DFT results

At the r2SCAN+rVV10 level, cubic NiSi2(111)/cubic NaF(100) shows a shortest interfacial contact distance of 1.86 Å and a potential step due to the interface dipole of 2.83 eV.